DFT results

formula  symmetry  system  method  remark  isotropic hyperfine coupling constant of ⁶⁷Zn [MHz]  axial hyperfine parameter b(⁶⁷Zn) (where A∥ = a + 2b) [MHz]
monoclinic IGZO (InGaZnO$_{4}$)  #10  aluminum–fluorine complex (Al$_\text{Ga}$–F$_\text{i}$), Ga and Zn ordered in rows, charge +2, spin 3/2, about C1 symmetry, nucleus: Zn with 4 O at 1.94 to 2.00 Å, 4.23 Å from the atom with the most spin  DD-PBE0 on HSE06 geometries  the isotropic part lacks core polarization  -7.67  0.42